DFT results

Within r2SCAN+rVV10, LuTe (P-6m2) is found to have a net transport spin polarization along the majority-spin direction of 3 %, a root-mean-square Fermi speed ⟨v_F²⟩^(1/2) of 4.92 10⁵ m/s, a smallest principal value of the plasma frequency tensor of 2.83 eV, a bulk resistivity times mean free path, ρ0λ of 30.6 10⁻¹⁶ Ω m², a best-axis ρλ product of 25.4 10⁻¹⁶ Ω m² and a resistivity scaling figure of merit ρ0 × λ (worst axis) of 34.1 10⁻¹⁶ Ω m².